## ZnMn₂TiO₆ (#146), biaxial ε_∥ = -1.5%, (0001) plane
DFT (PBEsol) results
hole mass (harmonic mean over directions): 0.916 m_e
largest spin moment on one atom: 3.699 μB
energy relative to the unstrained cell: 4.825 meV/atom
mean in-plane stress, positive in tension: -5.269 GPa

## ordered AlP₀.₅Sb₀.₅ (#122), uniaxially strained by -2.4% along [100]
DFT (r2SCAN) results
hole mass (harmonic mean over directions): 0.309 m_e
energy relative to the unstrained cell: 3.275 meV/atom
uniaxial stress, positive in tension: -1.729 GPa

## Cs2InH5 (P4/mmm)
DFT (PBEsol) results
hole mass (harmonic mean over directions): 0.689 m_e
shear modulus (Hill average): 12.64 GPa
Young's modulus (Hill average): 30.42 GPa
elastic constant C11: 34.51 GPa
elastic constant C12: 0.29 GPa

## carbon dioxide (#62), at a pressure of 1.5 GPa
DFT (LDA) results
hole mass (harmonic mean over directions): 3.592 m_e

## ZrTiSnS₆ (#146)
GLLB-SC results
hole mass (harmonic mean over directions): 0.914 m_e

## nickel monoxide (#166)
PBEsol+U results
hole mass (harmonic mean over directions): 0.919 m_e
largest spin moment on one atom: 1.717 μB
lab value: ordered moment 1.8 μB (NaCl type, rhombohedrally distorted, for Ni); NiO (rocksalt, Fm-3m): hole mass 6 m_e

## RbFeO₆I (#149)
HLE17 results
remark: doubtful
hole mass (harmonic mean over directions): 4.424 m_e

## rhombohedral perovskite lanthanum gallium oxide, [0001], [11̄00] shear strain component = +1.8%
DFT (PBEsol) results
hole mass (harmonic mean over directions): 1.350 m_e
energy relative to the unstrained cell: 0.791 meV/atom
shear stress: 1.278 GPa

## ZnHF (#31), at the lattice parameters of MgHF
vdW-DF-C09 results
hole mass (harmonic mean over directions): 0.609 m_e

## Ga₂TeSe₄ (#87), uniaxially strained by -1% along [001]
GLLB-SC results
hole mass (harmonic mean over directions): 1.138 m_e

## ordered Cs₀.₂₅K₀.₂₅Na₀.₅MgBi (#107)
TASK results
hole mass (harmonic mean over directions): 0.542 m_e

## ordered Mg₀.₂₅Hg₀.₂₅Cd₀.₅Te (#160)
DFT (PBEsol) results
hole mass (harmonic mean over directions): 0.103 m_e

## Ga₄CO₄ (#36)
DFT (r2SCAN) results
remark: doubtful
hole mass (harmonic mean over directions): 0.844 m_e

## Fr2HfH6 (P-3m1)
DFT (r2SCAN) results
hole mass (harmonic mean over directions): 0.962 m_e

## monoclinic indium orthoniobate, +1.5% strain along [010], no Poisson relaxation
DFT (PBEsol) results
remark: doubtful
hole mass (harmonic mean over directions): 2.001 m_e

## ordered Ga₀.₆₂₅Al₀.₃₇₅Se₀.₈₇₅S₀.₁₂₅ (#156), at a pressure of 1.5 GPa
r2SCAN+D3(BJ) results
hole mass (harmonic mean over directions): 0.483 m_e